Calculated properties

With RPBE//r2SCAN+rVV10, we obtain for the reaction O-H* + Si(OMe)4 + NH3 → O-Si(OMe)3* + MeOH + NH3 (first ligand exchange) on hydroxylated α-cristobalite SiO2(101) (single silanols, 4.9 OH/nm²) (simulation cell of area 1.63 nm²) (remark: r2SCAN+rVV10 missed its lab check on barriers; a lower path may exist) an activation barrier (from the adsorbed state) of 0.87 eV, a transition-state energy (relative to the separated reactants) of 0.61 eV, a reverse barrier (from the adsorbed products) of 0.90 eV and an overall barrier (largest rise from any state to a later one, desorption included) of 0.87 eV.